| compound | symmetry | system | method | remark | result |
|---|---|---|---|---|---|
| hexagonal-diamond Ge | P63/mmc | +1.6% biaxial strain in the (0001) plane | MS-PBEl | - | energy relative to the unstrained structure 8.375 meV atom⁻¹; half-trace of the in-plane stress tensor (compression negative) 3.454 GPa |
| 2H-tungsten disulfide | - | +4.5% shear strain between [0001] and [1-100] | rVV10 | - | energy relative to the unstrained structure 1.577 meV atom⁻¹; shear component of the stress tensor 0.537 GPa |
| HfNb2N | P4/nmm | +3% biaxial strain in the (001) plane | OFR2 | - | energy relative to the unstrained structure 23.04 meV atom⁻¹; half-trace of the in-plane stress tensor (compression negative) 8.034 GPa |
| cubic CoMn2Ge | No. 216 | +3% shear strain between [110] and [001] | MACE-MPA-0 (machine-learned potential) | - | energy relative to the unstrained structure 4.708 meV atom⁻¹; shear component of the stress tensor 4.232 GPa |
| trigonal In3NAs2 | No. 156 | -1% biaxial strain in the (10-10) plane | PET-MAD-S 1.6 (machine-learned potential) | - | energy relative to the unstrained structure 1.687 meV atom⁻¹; half-trace of the in-plane stress tensor (compression negative) -1.180 GPa |
| TaNbCuAl3 | R3m | +2% uniaxial strain along [1-100], other dimensions held | r2SCAN | - | energy relative to the unstrained structure 6.004 meV atom⁻¹; applied uniaxial stress (σ > 0 for tension) 6.251 GPa |
| NiAs-type aluminum arsenide | - | +2% uniaxial strain along [0001] | r2SCAN | doubtful | energy relative to the unstrained structure 2.528 meV atom⁻¹ |
| monoclinic ScYSrTe4 | No. 10 | +1.6% biaxial strain in the (001) plane | r2SCAN | - | energy relative to the unstrained structure 3.908 meV atom⁻¹; half-trace of the in-plane stress tensor (compression negative) 1.064 GPa |
| tetragonal TlLi2PO4 | No. 121 | -1.5% uniaxial strain along [100], other dimensions held | PET-MAD-S 1.6 (machine-learned potential) | - | energy relative to the unstrained structure 0.790 meV atom⁻¹; applied uniaxial stress (σ > 0 for tension) -1.450 GPa |
| cooperite (platinum(II) sulfide) | - | -1.6% biaxial strain in the (110) plane | r2SCAN | - | energy relative to the unstrained structure 4.561 meV atom⁻¹; half-trace of the in-plane stress tensor (compression negative) -2.433 GPa |
| monoclinic ordered In0.6Ga0.4P0.8Sb0.2 | No. 8 | +2.25% shear strain between [100] and [010] | LDA | - | energy relative to the unstrained structure 1.120 meV atom⁻¹; shear component of the stress tensor 0.656 GPa |
| tetragonal MgCsRbBrCl3 | No. 107 | +3% biaxial strain in the (001) plane, other dimensions held | PBEsol | - | energy relative to the unstrained structure 7.523 meV atom⁻¹; half-trace of the in-plane stress tensor (compression negative) 1.289 GPa |
| rhombohedral ordered Cd0.25Zn0.75O | No. 160 | -2.4% biaxial strain in the (11-20) plane, other dimensions held | Hartree-Fock | - | energy relative to the unstrained structure 15.97 meV atom⁻¹; half-trace of the in-plane stress tensor (compression negative) -8.370 GPa |
| tetragonal AuLa2LiO2Se2 | No. 115 | +2.4% biaxial strain in the (001) plane, other dimensions held | r²SCAN+D3(BJ)-ATM | - | energy relative to the unstrained structure 12.85 meV atom⁻¹; half-trace of the in-plane stress tensor (compression negative) 4.240 GPa |
| trigonal Mo2WSe2Te4 | No. 156 | +2% biaxial strain in the (0001) plane | LDA | - | energy relative to the unstrained structure 10.01 meV atom⁻¹; half-trace of the in-plane stress tensor (compression negative) 3.456 GPa |
| trigonal ordered Zn0.5Hg0.5Se0.5Te0.5 | No. 156 | -3% biaxial strain in the (001) plane | Stillinger-Weber (force field) | - | energy relative to the unstrained structure 14.27 meV atom⁻¹; half-trace of the in-plane stress tensor (compression negative) -2.959 GPa |
| rhombohedral InHgPTe | No. 160 | +1.5% biaxial strain in the (10-10) plane | HSE12s | - | energy relative to the unstrained structure 4.091 meV atom⁻¹; half-trace of the in-plane stress tensor (compression negative) 1.440 GPa |
| tetragonal InBN2 | No. 115 | -0.75% biaxial strain in the (110) plane | r²SCAN+rVV10 | - | energy relative to the unstrained structure 1.385 meV atom⁻¹; half-trace of the in-plane stress tensor (compression negative) -2.869 GPa |
| tetragonal Ag2MgSiSe4 | No. 121 | +3% uniaxial strain along [001], other dimensions held | r²SCAN+SOC | - | energy relative to the unstrained structure 4.748 meV atom⁻¹; applied uniaxial stress (σ > 0 for tension) 1.983 GPa |
| InAlP2 | I-42d | +3% biaxial strain in the (001) plane, other dimensions held | PBEsol | - | energy relative to the unstrained structure 19.69 meV atom⁻¹; half-trace of the in-plane stress tensor (compression negative) 4.518 GPa |
| trigonal ordered MgSe0.5Te0.5 | No. 156 | -0.5% biaxial strain in the (0001) plane | PBEsol | - | energy relative to the unstrained structure 0.309 meV atom⁻¹; half-trace of the in-plane stress tensor (compression negative) -0.328 GPa |
| Ga3AlPAs3 | P3m1 | +2% biaxial strain in the (0001) plane | PBEsol | - | energy relative to the unstrained structure 9.034 meV atom⁻¹; half-trace of the in-plane stress tensor (compression negative) 3.172 GPa |
| trigonal barium metatantalate (BaTa2O6) | No. 162 | -3% biaxial strain in the (11-20) plane | PBEsol | - | energy relative to the unstrained structure 11.22 meV atom⁻¹; half-trace of the in-plane stress tensor (compression negative) -3.906 GPa |
| Cd5S2Se3 | R3m | +1% biaxial strain in the (0001) plane, other dimensions held | vdW-DF2 | - | energy relative to the unstrained structure 1.398 meV atom⁻¹; half-trace of the in-plane stress tensor (compression negative) 0.916 GPa |